{"compound": "La₆Ge₂Sb₃Te", "space_group": "C2/m", "method": "r2SCAN+rVV10", "resistivity times mean free path along worst axis [×10⁻¹⁶ Ω m²]": 46.4}
{"compound": "Zr₃Rh₄Zn", "space_group": "R3̄m", "method": "r2SCAN meta-GGA", "resistivity times mean free path along worst axis [×10⁻¹⁶ Ω m²]": 11.3}
{"compound": "SrLaMg", "space_group": "I4mm", "method": "r2SCAN meta-GGA", "resistivity times mean free path along worst axis [×10⁻¹⁶ Ω m²]": 324}
{"compound": "YCu₂GaAl", "space_group": "Imm2", "method": "r2SCAN meta-GGA", "resistivity times mean free path along worst axis [×10⁻¹⁶ Ω m²]": 11.3}
{"compound": "Ti₂NbAu", "space_group": "P4/mmm", "method": "r2SCAN meta-GGA", "resistivity times mean free path along worst axis [×10⁻¹⁶ Ω m²]": 12.5}
{"compound": "Ca₂MnAu₄Ga₃", "space_group": "P4̄m2", "method": "r2SCAN meta-GGA", "resistivity times mean free path along worst axis [×10⁻¹⁶ Ω m²]": 43.0}
{"compound": "ThHg3", "space_group": "P63/mmc", "method": "r2SCAN meta-GGA", "resistivity times mean free path along worst axis [×10⁻¹⁶ Ω m²]": 18.2}
{"compound": "Sc₃FeGa₅", "space_group": "Amm2", "method": "r2SCAN meta-GGA", "resistivity times mean free path along worst axis [×10⁻¹⁶ Ω m²]": 32.3, "spin polarisation of current [%]": -20}
{"compound": "Ca₅Pt₃", "space_group": "P6₃/mcm", "method": "r2SCAN meta-GGA", "resistivity times mean free path along worst axis [×10⁻¹⁶ Ω m²]": 72.4}
{"compound": "La₂Ni₁₂P₇", "space_group": "P6̄", "method": "r2SCAN meta-GGA", "resistivity times mean free path along worst axis [×10⁻¹⁶ Ω m²]": 56.9}
{"compound": "CeZnGeO", "space_group": "P4/nmm", "method": "r2SCAN meta-GGA", "resistivity times mean free path along worst axis [×10⁻¹⁶ Ω m²]": 433}
{"compound": "BaSr2CaRh", "space_group": "P4/mmm", "method": "r2SCAN meta-GGA", "resistivity times mean free path along worst axis [×10⁻¹⁶ Ω m²]": 39.8, "spin polarisation of current [%]": -44}
{"compound": "CaPt₂Si₂", "space_group": "I4/mmm", "method": "r2SCAN meta-GGA", "resistivity times mean free path along worst axis [×10⁻¹⁶ Ω m²]": 25.9}
{"compound": "WAlGe", "space_group": "F222", "method": "r2SCAN meta-GGA", "resistivity times mean free path along worst axis [×10⁻¹⁶ Ω m²]": 19.9}
{"compound": "La₂MgIr₂Al", "space_group": "Ibam", "method": "r2SCAN meta-GGA", "resistivity times mean free path along worst axis [×10⁻¹⁶ Ω m²]": 52.3}
{"compound": "Sc₆Te₂S", "space_group": "C2/m", "method": "r2SCAN meta-GGA", "resistivity times mean free path along worst axis [×10⁻¹⁶ Ω m²]": 60.5}